Calculated properties

According to r2SCAN shifted to the HSE06 gap with spin–orbit coupling, CdScNpO6 in P-31c, trigonal has a refractive index for 589 nm light polarised normal to the c axis of 2.35 and a n_c(589 nm) of 2.13.